Calculated properties

1. interstitial indium near the interface between amorphous Al$_2$O$_3$ and the underlying amorphous InGa$_3$Zn$_2$O$_8$, 2.8 Å into the amorphous InGa3Zn2O8 from interface 1, bonded to 6 O at charge +3, bonded to 1 Ga + 3 O at charge +1: TASK (remark: one site in one model; a metastable level in HSE06; the glass itself may hold the carrier; the same calculation in HSE06 missed its lab check) trap energy E$_T$ − E$_V$ for the +2/+1 transition, with respect to the a-InGa$_3$Zn$_2$O$_8$ valence band 1.77 eV